DFT results

We ran r²SCAN on HfZr2TiO8 in P2 and found that its calculated widest band gap in the vicinity of the Fermi level is 3.417 eV and its calculated HOMO-LUMO energy gap ΔE_HL is 3.417 eV.